Task: estimate the Stillinger-Weber (force field) result for ordered CdS0.75Se0.125Te0.125 (R3m) (under uniaxial strain of +2% in the [0001] direction) (remark: without LO-TO splitting).
Answer: top zone-centre optical mode 371 1/cm